Computed values

* CuV2O6 (P-1, triclinic), transition: Néel: HSE06 fit to orders Curie-Weiss temperature from HSE06 energy mapping -10 K